Calculations on ordered InTe0.5S0.5 (Ima2, no. 46) with HSE06 yield a S–neighbour distance averaged over the 2 closest atoms of 2.488 Å.